Calculations on CoNi [Pmma, No. 51] (under 20 GPa pressure) with DFT-PBEsol yield a density of states within about 0.2 eV of the Fermi level of 0.992 states/eV per atom, a mean Fermi velocity of 2.710 10⁵ m/s, a spin polarisation near the Fermi level of -71.22 %, a largest spin moment on one atom of 1.619 μB and an orbital moment of the most magnetic element of 0.061 μB. In experiments on CoNi (Fm-3m) at ambient pressure, the ordered moment is 1.8 μB (for Co, neutron diffraction).
With OFR2, we obtain for HfTaS2Se2 [C2/m, No. 12] ((100)-plane biaxial strain: -2.25%, cell clamped out of plane) a density of states within about 0.2 eV of the Fermi level of 0.331 states/eV per atom.